Calculated properties

Crystal  Space group  Functional  Remark  Highest zone-center phonon frequency [cm⁻¹]
RuNb$_3$CrN$_5$  Imm2  SevenNet-l3i5 (machine-learned potential)  without LO-TO splitting  533